Calculated properties

SrSn2TeS2 (C2) / PBEsol (remark: doubtful: the cell and its end members may not have kept one structure) / energy relative to the composition-weighted average of SrSn2Te3 and SrSn2S3 in their Immm forms: 36.10 meV per atom